When Mn substituting for Cr in CrPt2Ni [P4/mmm] (site fraction 1/8) is calculated with GAM, the electronic DOS in a window of about ±0.4 eV centered on the Fermi energy is 1.288 states/eV per atom, the spin polarization near the Fermi level is 26.37 %, the net spin magnetic moment per cell is 29.89 Bohr magnetons and the highest spin magnetic moment among all atomic sites is 3.880 Bohr magnetons.

When Ti3Se5Te [P31m] is calculated with HSE06+D3(BJ), the electronic DOS in a window of about ±0.4 eV centered on the Fermi energy is 0.194 states/eV per atom.

When a neutral In vacancy in Zr2Pd2Ag2InAl [P-4m2] (32-atom cell) is calculated with WC, the electronic DOS in a window of about ±0.4 eV centered on the Fermi energy is 0.503 states/eV per atom.

We ran r2SCAN on Nb3WC4 [Fmm2] and found that its electronic DOS in a window of about ±0.4 eV centered on the Fermi energy is 0.562 states/eV per atom and its WC–NbC mixing energy (P-6m2 endmembers as reference) is 11.35 meV/atom.